Calculated properties

Compound & Space group & Functional & Result \\
\hline
MgGeP$_{2}$O$_{8}$ & C2/m, No. 12 & PET-OMAD-S (machine-learned potential) & VRH shear modulus G 71.82 GPa; Hill Young's modulus E$_{H}$ 171.2 GPa; VRH Poisson's ratio 0.192; longitudinal sound velocity v$_{l}$ (polycrystalline) 7.078 km s⁻¹; speed of sound (shear waves, polycrystal) 4.371 km s⁻¹; Debye temperature derived from elastic moduli 654.3 K \\
KRbLaYS$_{4}$ & P2/m, No. 10 & MACE-MPA-0 (machine-learned potential) & VRH shear modulus G 23.25 GPa; Hill Young's modulus E$_{H}$ 57.80 GPa; Γ-point frequency of the computational cell's topmost phonon branch 258.8 1/cm; VRH Poisson's ratio 0.243; longitudinal sound velocity v$_{l}$ (polycrystalline) 4.458 km s⁻¹; speed of sound (shear waves, polycrystal) 2.597 km s⁻¹ \\
SrSnP$_{2}$O$_{8}$ & C2/m, No. 12 & SevenNet-l3i5 (machine-learned potential) & VRH shear modulus G 40.62 GPa; Hill Young's modulus E$_{H}$ 101.0 GPa; VRH Poisson's ratio 0.243; longitudinal sound velocity v$_{l}$ (polycrystalline) 5.514 km s⁻¹; speed of sound (shear waves, polycrystal) 3.214 km s⁻¹; Debye temperature derived from elastic moduli 441.0 K \\
Pd$_{7}$Ir & Fm-3m, No. 225 & MACE-MPA-0 (machine-learned potential) & VRH shear modulus G 64.00 GPa; Hill Young's modulus E$_{H}$ 171.0 GPa; elastic modulus C$_{11}$ 218.9 GPa; elastic modulus C$_{12}$ 150.7 GPa; elastic modulus C$_{44}$ 97.45 GPa; VRH Poisson's ratio 0.336 \\
RuNi$_{2}$Al$_{3}$ & P4/mmm, No. 123 & PET-OMAD-S (machine-learned potential) & VRH shear modulus G 87.79 GPa; Hill Young's modulus E$_{H}$ 224.8 GPa; elastic modulus C$_{11}$ 239.3 GPa; elastic modulus C$_{12}$ 150.2 GPa; elastic modulus C$_{13}$ 114.1 GPa; elastic modulus C$_{33}$ 299.2 GPa \\
LaSnN & P4/nmm, No. 129 & MACE-MPA-0 (machine-learned potential) & VRH shear modulus G 22.58 GPa; Hill Young's modulus E$_{H}$ 56.87 GPa; elastic modulus C$_{11}$ 63.74 GPa; elastic modulus C$_{12}$ 24.96 GPa; elastic modulus C$_{13}$ 25.92 GPa; elastic modulus C$_{33}$ 73.89 GPa \\
WGaS$_{4}$ & C2/m, No. 12 & SevenNet-0 (machine-learned potential) & VRH shear modulus G 27.96 GPa; Hill Young's modulus E$_{H}$ 73.32 GPa; Γ-point frequency of the computational cell's topmost phonon branch 416.6 1/cm; VRH Poisson's ratio 0.311; longitudinal sound velocity v$_{l}$ (polycrystalline) 4.419 km s⁻¹; speed of sound (shear waves, polycrystal) 2.314 km s⁻¹ \\
AgCuAl$_{2}$ & I-4m2, No. 119 & PET-OMat-S (machine-learned potential) & VRH shear modulus G 14.06 GPa; Hill Young's modulus E$_{H}$ 40.07 GPa; elastic modulus C$_{11}$ 120.9 GPa; elastic modulus C$_{12}$ 82.45 GPa; elastic modulus C$_{13}$ 57.27 GPa; elastic modulus C$_{33}$ 160.5 GPa \\
Ge$_{6}$SiO$_{8}$ & F-43m, No. 216 & PBEsol & VRH shear modulus G 22.63 GPa; Hill Young's modulus E$_{H}$ 57.30 GPa; elastic modulus C$_{11}$ 60.25 GPa; elastic modulus C$_{12}$ 31.16 GPa; elastic modulus C$_{44}$ 30.43 GPa \\
Zr3Ti6CN2 & C2/m & PET-MAD-S 1.6 (machine-learned potential) & VRH shear modulus G 81.44 GPa; Hill Young's modulus E$_{H}$ 202.3 GPa; Γ-point frequency of the computational cell's topmost phonon branch 636.4 1/cm; formation energy referenced to the Cmmm phases of ZrTi$_{2}$N and ZrTi$_{2}$C -4.719 meV/atom; VRH Poisson's ratio 0.242; longitudinal sound velocity v$_{l}$ (polycrystalline) 6.634 km s⁻¹ \\
Ca$_{2}$OS & R-3m, No. 166 & MACE-MPA-0 (machine-learned potential) & VRH shear modulus G 46.24 GPa; Hill Young's modulus E$_{H}$ 116.0 GPa; elastic modulus C$_{11}$ 136.5 GPa; elastic modulus C$_{12}$ 59.57 GPa; elastic modulus C$_{13}$ 45.30 GPa; elastic modulus C$_{33}$ 136.7 GPa \\
In$_{3}$Ga$_{2}$AsSb$_{4}$ & Imm2, No. 44 & PBEsol & VRH shear modulus G 24.57 GPa; Hill Young's modulus E$_{H}$ 63.00 GPa; VRH Poisson's ratio 0.282; calculated Vickers hardness (empirical relation) 3.710 GPa; longitudinal sound velocity v$_{l}$ (polycrystalline) 3.791 km s⁻¹; speed of sound (shear waves, polycrystal) 2.089 km s⁻¹ \\
Zn$_{3}$CdBi$_{2}$P$_{2}$N$_{8}$ & P1, No. 1 & PBEsol & VRH shear modulus G 58.09 GPa; Hill Young's modulus E$_{H}$ 153.2 GPa; VRH Poisson's ratio 0.319; longitudinal sound velocity v$_{l}$ (polycrystalline) 5.442 km s⁻¹; speed of sound (shear waves, polycrystal) 2.807 km s⁻¹ \\
Mn$_{4}$Fe$_{2}$AlPb & I4/mmm, No. 139 & SevenNet-0 (machine-learned potential) & VRH shear modulus G 50.40 GPa; Hill Young's modulus E$_{H}$ 135.3 GPa; Γ-point frequency of the computational cell's topmost phonon branch 274.0 1/cm; formation energy referenced to the P4/mmm phases of Mn$_{2}$FePb and Mn$_{2}$FeAl 59.01 meV/atom; VRH Poisson's ratio 0.342; longitudinal sound velocity v$_{l}$ (polycrystalline) 4.911 km s⁻¹ \\
YTiAg$_{4}$ & Cmmm, No. 65 & PET-OMat-S (machine-learned potential) & VRH shear modulus G 24.81 GPa; Hill Young's modulus E$_{H}$ 67.65 GPa; VRH Poisson's ratio 0.363; longitudinal sound velocity v$_{l}$ (polycrystalline) 3.783 km s⁻¹; speed of sound (shear waves, polycrystal) 1.752 km s⁻¹; Debye temperature derived from elastic moduli 218.4 K \\
Hf$_{3}$ZrRh$_{2}$ & P4/mmm, No. 123 & PET-MAD-S 1.6 (machine-learned potential) & VRH shear modulus G 37.37 GPa; Hill Young's modulus E$_{H}$ 101.1 GPa; elastic modulus C$_{11}$ 169.9 GPa; elastic modulus C$_{12}$ 110.7 GPa; elastic modulus C$_{13}$ 92.32 GPa; elastic modulus C$_{33}$ 124.5 GPa \\